Simulation summary

DFT (PBEsol) predicts that a (311)-oriented CmO<sub>2</sub> surface (Fm-3m, no. 225) (9.7 Å film) has a net magnetic moment of 2.00 μB/atom.

HSE12s gives a (100)-oriented HfO<sub>2</sub> surface (Pmn2<sub>1</sub>, no. 31) (8.5 Å film) a calculated band gap of 4.64 eV. In experiments on bulk HfO2 (phase not stated), the band gap is 5.65 eV (indirect).

HISS gives a (100)-oriented Co<sub>2</sub>B surface (I4/mcm, no. 140) (4.9 Å film) a calculated band gap of 0.00 eV. In the lab, bulk Co2B (I4/mcm) shows a band gap of 0 eV (a metal, no gap).

DFT (r2SCAN) gives a H<sub>i</sub><sup>×</sup> center in SrCr<sub>2</sub>As<sub>2</sub> (I4/mmm, no. 139) (25-atom cell, from the pure elements) (remark: not the ground state) a formation energy of 0.20 eV.

hybrid DFT (HSE06) predicts that Y<sub>2</sub>ZrAs<sub>3</sub> (I4/mmm, no. 139) has a calculated band gap of 0.00 eV.

DFT (r2SCAN) predicts that a (110)-oriented RhAsP surface (P2<sub>1</sub>/c, no. 14) (8.0 Å film) has a work function of 4.72 eV.

DFT (LDA) gives CoPtNi<sub>5</sub> (R3m, no. 160) a density of states within about 0.2 eV of the Fermi level of 1.511 states/eV per atom, a spin polarisation near the Fermi level of -73.83 % and a largest spin moment on one atom of 1.613 μB.

r2SCAN+SOC predicts that a V<sub>Cr</sub><sup>×</sup> center in HfCrAl<sub>6</sub> (P4/mmm, no. 123) (32-atom cell) has a density of states within about 0.4 eV of the Fermi level of 0.299 states/eV per atom, a net spin moment of the cell of 5.487 μB, a largest spin moment on one atom of 2.787 μB and a largest orbital moment on one atom, in size of 0.006 μB.

HSE06+D3(BJ) predicts that a V<sub>Ga</sub><sup>×</sup> center (next to 1 In and 3 Se) in InGa<sub>3</sub>Se<sub>3</sub>S (R3m, no. 160) (32-atom cell, from the pure elements) (remark: doubtful: it includes the strain energy of another functional's geometry) has a formation energy of 2.99 eV.

HISS gives a Ge<sub>Te</sub><sup>×</sup> center in Ba<sub>4</sub>GeTeI<sub>2</sub> (P2/m, no. 10) (32-atom cell) a calculated gap between filled and empty levels of 0.000 eV, a net spin moment of the cell of 2 μB and a largest spin moment on one atom of 0.435 μB.

PET-OMat-S (machine-learned potential) predicts that antifluorite Mg<sub>2</sub>Ge (Fm-3m, no. 225) has a formation energy of -0.27 eV/atom. When it is measured, the formation enthalpy is -27.53 kcal/mol (298 K).

DFT (LDA) predicts that Y<sub>6</sub>Zn<sub>3</sub>Si<sub>2</sub>Ge (C2/m, no. 12) has a density of states within about 0.4 eV of the Fermi level of 0.569 states/eV per atom.